Calculated properties

* gaseous CoCp(SMe2), name: (cyclopentadienyl)(dimethyl sulfide)cobalt: PBE0-D3(BJ)//ωB97X-D3(BJ) (remark: not checked against measurements) vertical ionization energy 5.84 eV, adiabatic ionization energy 5.78 eV
* gaseous SiMe3(hfac), name: (hexafluoroacetylacetonato)trimethylsilane: ωB97M-V//ωB97X-D3(BJ) (remark: not checked against measurements) vertical ionization energy 10.11 eV, adiabatic ionization energy (the cation is in loosely held pieces) 8.50 eV, vertical electron affinity 0.93 eV, adiabatic electron affinity 1.59 eV, anion vertical detachment energy 2.11 eV
* gaseous AsCl2(NiPr2), name: dichloro(diisopropylamino)arsine: r2SCAN-D4//ωB97X-D3(BJ) (remark: not checked against measurements) vertical ionization energy 8.21 eV, adiabatic electron affinity 1.40 eV, anion vertical detachment energy 3.33 eV
* gaseous GeMe3Et, name: ethyltrimethylgermane: CCSD(T)//ωB97X-D3(BJ) (remark: not checked against measurements) vertical ionization energy 9.74 eV, adiabatic ionization energy 8.66 eV
* gaseous SbMe2Ph, name: dimethyl(phenyl)antimony: PBE0-D3(BJ)//ωB97X-D3(BJ) (remark: not checked against measurements) vertical ionization energy 8.24 eV, adiabatic ionization energy 7.54 eV
* gaseous Co(EtCp)(OH), name: (ethylcyclopentadienyl)(hydroxo)cobalt: r2SCAN-D4//ωB97X-D3(BJ) (remark: not checked against measurements) vertical ionization energy 7.60 eV, vertical electron affinity 0.86 eV, adiabatic electron affinity 1.07 eV, anion vertical detachment energy 1.15 eV
* gaseous W(CO)4(NMe3), name: tetracarbonyl(trimethylamine)tungsten: B2GP-PLYP-D3(BJ)//ωB97X-D3(BJ) (remark: not checked against measurements) vertical ionization energy 7.47 eV, adiabatic ionization energy (the cation is rearranged) 7.24 eV, vertical electron affinity 0.81 eV, adiabatic electron affinity 1.17 eV, anion vertical detachment energy 1.53 eV
* gaseous ScH(iPr)2, name: hydridodiisopropylscandium: PBE0-D3(BJ)//ωB97X-D3(BJ) (remark: not checked against measurements) vertical ionization energy 7.37 eV, adiabatic ionization energy 6.87 eV, adiabatic electron affinity (the anion is rearranged) 0.46 eV, anion vertical detachment energy (the anion is rearranged) 0.84 eV
* gaseous Sc(OH)(OEt)2, name: diethoxo(hydroxo)scandium: PBE0-D3(BJ)//ωB97X-D3(BJ) (remark: not checked against measurements) vertical ionization energy 9.05 eV, adiabatic ionization energy 8.63 eV, adiabatic electron affinity 0.34 eV, anion vertical detachment energy 0.61 eV
* gaseous Cu(NEt2), name: (diethylamido)copper: CCSD(T)//ωB97X-D3(BJ) (remark: not checked against measurements) vertical ionization energy 6.89 eV, adiabatic ionization energy 6.66 eV, vertical electron affinity 0.73 eV, adiabatic electron affinity 0.80 eV, anion vertical detachment energy 0.92 eV
* gaseous Sc(NH2)(NEtMe)2, name: amidobis(ethylmethylamido)scandium: r2SCAN-D4//ωB97X-D3(BJ) (remark: not checked against measurements) vertical ionization energy 6.93 eV, adiabatic ionization energy (the cation is rearranged) 6.55 eV, adiabatic electron affinity 0.32 eV, anion vertical detachment energy 0.52 eV
* gaseous Co(CO)(NO)(PMe3), name: carbonyl(nitrosyl)(trimethylphosphine)cobalt: B2GP-PLYP-D3(BJ)//ωB97X-D3(BJ) (remark: not checked against measurements; an electronic state is unsure) vertical ionization energy 7.49 eV, adiabatic ionization energy 7.23 eV
* gaseous MoF5(hmds), name: (bis(trimethylsilyl)amido)pentafluoromolybdenum: B2GP-PLYP-D3(BJ)//ωB97X-D3(BJ) (remark: not checked against measurements) vertical ionization energy 10.32 eV, vertical electron affinity 2.65 eV, adiabatic electron affinity 3.35 eV, anion vertical detachment energy 3.73 eV
* gaseous MoO2Cl2(OH2), name: aquadichlorodioxomolybdenum: CCSD(T)//ωB97X-D3(BJ) (remark: not checked against measurements) vertical ionization energy 11.68 eV, adiabatic ionization energy 10.48 eV, vertical electron affinity 1.13 eV, adiabatic electron affinity (the anion is in loosely held pieces) 2.59 eV, anion vertical detachment energy (the anion is in loosely held pieces) 3.32 eV
* gaseous V(NtBu)F3, name: (tert-butylimido)trifluorovanadium: ωB97M-V//ωB97X-D3(BJ) (remark: not checked against measurements; the double hybrid and the other functionals disagree) vertical ionization energy 10.63 eV
* gaseous MnCp(CO)(PF3), name: carbonyl(cyclopentadienyl)(trifluorophosphine)manganese: r2SCAN-D4//ωB97X-D3(BJ) (remark: not checked against measurements; a ground state's spin is unsure) vertical ionization energy 7.28 eV, adiabatic ionization energy 7.02 eV, vertical electron affinity 1.27 eV, adiabatic electron affinity 1.81 eV